| Formula | System | Method | Remark | Result |
|---|---|---|---|---|
| (0001) surface of β-Si$_3$N$_4$ bearing 6.0 NH$_2$ and 6.0 NH per square nanometer | band of the symmetric N-H stretch of NH2 bonded to Hf (3 modes per cell) at the reacting site before the step N-H* + N-Hf(NH2)3* → (N)2Hf(NH2)2* + NH3 (earlier: HfCl4 binds at N-H and loses Cl as HCl, then NH3 replaces the grafted group's Cl with NH2, releasing HCl (three times)), cell area 1.5 nm² | r2SCAN+rVV10 | - | mean length of the stretching bonds 1.014 Å; Cartesian force constant between the bond's two atoms (along the bond) 41.3 eV/Å² |
| (101)-oriented alpha-cristobalite SiO$_2$ with 4.9 Q3 Si-OH surface sites per nm² | band of the symmetric N-C stretch of CH3 bonded to N (3 modes per cell) at the reacting site after the step O-H* + HfCp(NMe2)3 → O-Hf(NMe2)3* + CpH, cell area 1.6 nm² | r2SCAN+rVV10 | the product may have lower forms | mean length of the stretching bonds 1.457 Å; Cartesian force constant between the bond's two atoms (along the bond) 19.5 eV/Å²; share of the named motion in the band 65 % |
| pristine Mo(110) | band of the N-N stretch of NH2 bonded to Mo and N (mixed with the skeletal bend at Mo bonded to 10 Mo and N; one mode per cell) at the reacting site after the step N2H4 → NHNH2* + H* (N2H4 dissociates at a bond to H), cell area 1.1 nm² | PBEsol | the product may have lower forms | mean length of the stretching bonds 1.443 Å |
| hydroxylated monoclinic HfO2(-111), with 2.3 terminal OH and 2.3 bridging OH per nm² | band of the Al-O stretch of OH bonded to Al and Hf (mixed with the rock of CH2 bonded to Al and C; one mode per cell) at the reacting site after the step O-H* + AlEt3 → O-AlEt2* + C2H6, 1.3 nm² cell | rev-vdW-DF2 | the product may have lower forms | mean length of the stretching bonds 1.863 Å |
| surface-hydroxylated α-Al$_2$O$_3$(0001) with bridge-bonded OH at an areal density of 15.3 nm⁻² | band of the O-H stretch of hydrogen-bonded OH bonded to two Al (the higher in wavenumber of 2 such; one mode per cell) at the reacting site before the step O-H* + O-HfCl3* → (O)2HfCl2* + HCl (earlier: HfCl4 binds at O-H and loses Cl as HCl), cell area 1.4 nm² | r2SCAN+rVV10 | - | mean length of the stretching bonds 0.964 Å; Cartesian force constant between the bond's two atoms (along the bond) 47.2 eV/Å²; hydrogen-bond length from H to Cl 2.24 Å |
| clean silicon (100) surface with p(2×2) dimer buckling | band of the C-H stretch of CH3 bonded to N (the lower in wavenumber of 2 such; one mode per cell) at the reacting site after the step HfCp(NMe2)3 → Hf(C5H5)(NMe2)2* + NMe2*, cell area 1.2 nm² | rev-vdW-DF2 | the product may have lower forms | mean length of the stretching bonds 1.114 Å |
| amorphous InGaZnO4 with 6.9 OH per nm² | band of the Al-O stretch of O bonded to Al and two Zn (mixed with the skeletal bend at Zn bonded to four O; one mode per cell) at the reacting site before the step O-AlCl2* + H2O → O-AlCl(OH)* + HCl (earlier: AlCl3 monomer binds at O-H and loses Cl as HCl), 1.2 nm² cell | rev-vdW-DF2 | one small patch, and a learned potential made the glass | mean length of the stretching bonds 1.742 Å |
| zinc-blende ZnS(110) with 1 ML of H$_2$S (one per surface Zn), one-third dissociated into SH and H | band of the less bonded S-H stretch of hydrogen-bonded SH2 bonded to Zn (2 modes per cell) at the reacting site before the step S-H* + MoO2Cl2 → S-MoO2Cl* + HCl, cell area 1.2 nm² | rev-vdW-DF2 | - | mean length of the stretching bonds 1.378 Å |
| hexagonal La$_2$O$_3$(0001) hydroxylated to 10.0 OH groups per nm² | band of the O-H stretch of OH bonded to three La (3 modes per cell) at the reacting site after the step O-H* + MoO2Cl2 → O-MoO2Cl* + HCl, cell area 1.2 nm² | PBEsol | one of several forms of this termination; the product may have lower forms | mean length of the stretching bonds 0.973 Å |
| pristine Cu(111) | band of the antisymmetric Si-C stretch of CH3 bonded to Si (mixed with the rock of CH3 bonded to Si; 2 modes per cell) at the reacting site after the step SiMe3(NMe2) → SiMe3* + NMe2*, cell area 0.9 nm² | r2SCAN+rVV10 | the product may have lower forms | mean length of the stretching bonds 1.894 Å; Cartesian force constant between the bond's two atoms (along the bond) 12.5 eV/Å²; share of the named motion in the band 73 % |
| H/Ge(100)-(2×1) at 1 ML coverage (one H on each dimerized Ge) | band of the symmetric C-H stretch of CH3 bonded to C (one mode per cell) at the reacting site after the step Ge-H* + Hf(NEtMe)4 → Ge-NEtMe* + HfH(NEtMe)3, cell area 1.3 nm² | PBEsol | the product may have lower forms | mean length of the stretching bonds 1.103 Å |
| bare Ru(0001) | band of the C-C stretch of CH bonded to two C and Ru (mixed with the bend of CH bonded to two C and Ru; the highest in wavenumber of 4 such; 4 modes per cell) at the reacting site after the step RuCp2 → C10H9Ru* + H* (RuCp2 dissociates at a C-H bond of a ring), 1.0 nm² cell | r2SCAN+rVV10 | the product may have lower forms | mean length of the stretching bonds 1.428 Å; Cartesian force constant between the bond's two atoms (along the bond) 27.8 eV/Å²; share of the named motion in the band 62 % |